First-principles data

When Li₂MgSi (space group Fm3̄m, cubic) is calculated with GGA-PBE, the mean atomic volume is 15.3 A^3/atom. When K₂PbO₃ (space group Cmc2₁, orthorhombic) (start: r²SCAN) is calculated with GW (G0W0 from r2SCAN), the calculated VBM–CBM gap is 3.34 eV. When Hf₂MnFe (space group P4/mmm, tetragonal) is calculated with r²SCAN, the calculated density is 11.89 g/cc, the energy above the convex hull of competing phases is 97 meV atom⁻¹, the cohesive energy of the solid is 5.23 eV per atom and the DOS at E_F is 0.68 per eV per atom. We ran r²SCAN on OsAl (space group Pm-3m) and found that its incompressibility is 257 GPa. When Tl2CuNiCl6 (space group I4/mmm) is calculated with r2SCAN+U, the enthalpy of formation is -0.98 eV per atom. When RbTi₃O₅N (space group Immm, orthorhombic) is calculated with r2SCAN+rVV10, the mean atomic volume is 13.6 A^3/atom. We ran Boltzmann equation in PET-MAD, on a structure that the potential relaxed and DFT didn't on Ba3Si2As4 (space group C2/c) (temperature: 300) and found that its off-diagonal fraction κ_OD/κ_L at 300 K (phonon Boltzmann transport, MLFF) is 15 %, its 4ph share of the total scattering rate of heat-carrying phonons at 300 K (phonon BTE with an ML potential) is 14 % and its κ-weighted median phonon MFP (MLIP, BTE, 300 K) is 10.7 nm. When Rb₈Mn₄F₁₉ (space group Pm3̄m, cubic) is calculated with HSE, the enthalpy of formation is -2.86 eV per atom. We ran r²SCAN on Cr2SiO4 (space group Fddd) and found that its enthalpy of formation is -2.34 eV per atom. We ran GW (G0W0 from r2SCAN) on Ba₃HgCd₅P₆ (space group P31m, trigonal) (start: r²SCAN) and found that its calculated VBM–CBM gap is 1.19 eV. We ran HSE on CsSc(SO₄)₂ (space group P3̄m1, trigonal) and found that its enthalpy of formation is -2.16 eV per atom. When CsSc(SO4)2 (phase not stated) is measured, the formation enthalpy is -2592 kJ/mol. When Os₃Ga₂Ge₃ (space group P1̄, triclinic) is calculated with HSE, the calculated VBM–CBM gap is 0.62 eV.